DFT results

| crystal | system | functional | remark | result |
|---|---|---|---|---|
| Si22C22O33H66 model of organosilicate glass (SiCOH) with a methyl-to-silicon ratio of 1 | one NH3 molecule | rev-vdW-DF2 on r2SCAN+rVV10 geometries | not checked against measurements; the glass is a bond-switching model | E_sol (most stable site, vs. free gas, < 0 if bound, median of 5 cells) -0.38 eV |
| GeS2 in non-crystalline form | one He atom | r2SCAN+rVV10 | not checked against measurements; a learned potential made the glass | E_sol (most stable site, vs. free gas, < 0 if bound, median of 5 cells) -0.02 eV; dissolution energy at the most favorable site including zero-point energy (referenced to the free gas, negative for binding, median across 5 cells) -0.01 eV |
| p-OSG (SiCOH) with 2 CH3 per 3 Si (cell composition Si27C18O45H54) | one H2 molecule | r2SCAN on r2SCAN+rVV10 geometries | not checked against measurements; the glass is a bond-switching model | E_sol (most stable site, vs. free gas, < 0 if bound, median of 5 cells) -0.03 eV |
| FSG dielectric (SiOF) with [F] = 7 at.% (Si36F8O68) | one Xe atom | rev-vdW-DF2 on r2SCAN+rVV10 geometries | not checked against measurements; the glass is a bond-switching model | E_sol (most stable site, vs. free gas, < 0 if bound, median of 5 cells) -0.23 eV |